Computed values

MACE-MPA-0 (machine-learned potential) gives monoclinic KScCd2F8 (potassium scandium cadmium fluoride) (space group Cm) (uniaxial strain ε = -0.75% along [010]) an average volume per atom of 19.0 Å^3/atom.
DFT (PBEsol) gives tetragonal Hf2Ge2PI (space group P4mm) an average volume per atom of 19.5 Å^3/atom.
DFT (r2SCAN) predicts that rhombohedral Ti2Si3C5 (space group R3m) (+2.4% equibiaxial strain in (0001)) has a strain perpendicular to the (0001) plane of -1.199 %.
rSCAN gives monoclinic AuGaSSe (space group Cm) (+1% equibiaxial strain in (001)) (remark: doubtful) a density of states within about 0.2 eV of the Fermi energy of 0.095 states/eV per atom.
optB88-vdW predicts that rhombohedral CdB2HfO6 (space group R-3) has a hole eff. mass (directional harmonic avg.) of 1.186 mₑ.
DFT (PBE) predicts that rhombohedral ordered In0.8Ga0.2P0.6As0.4 (space group R3m) has a formation energy of -0.25 eV atom⁻¹.
HSE06@PBE gives zinc blende ZnO (+2% equibiaxial strain in (111), other strain components zero) a calculated Eg (direct) of 2.213 eV. Experiment gives unstrained ZnO (zinc blende, F-43m) a band gap of 3.27 eV.
PET-OMAD-S (machine-learned potential) gives Ti2P4Te (space group P-6m2) a K0 of 73 GPa.
DFT (LDA) predicts that cubic KI (potassium iodide) (space group Fm-3m) has a VRH Poisson's ratio of 0.292, a vL (polycrystal) of 2.759 km/s, a polycrystalline transverse sound velocity of 1.495 km/s and a Debye temperature derived from elastic moduli of 145.3 K. Experimentally, it has a Poisson's ratio of 0.3, a longitudinal speed of sound of 2.498 km/s (rock salt, single crystal, 300 K, Hill average of single-crystal constants, ultrasonic pulse), a transverse speed of sound of 1.387 km/s (rock salt, single crystal, 298 K, Hill average of single-crystal constants, ultrasonic pulse) and a Debye temperature of 132 K (rocksalt, calorimetric, low-temperature limit).
DFT (PBEsol) predicts that hexagonal KSe (potassium selenide) (space group P-62m) has an average volume per atom of 33.6 Å^3/atom.
r²SCAN+D3(BJ) gives Na2HCl (space group R-3m) (+0.5% biaxial strain in the (10-10) plane) a calculated Eg (direct) of 4.614 eV.
DFT (PBEsol) predicts that tetragonal VTiCN (space group P4/mmm) has a Debye temperature derived from elastic moduli of 954.6 K.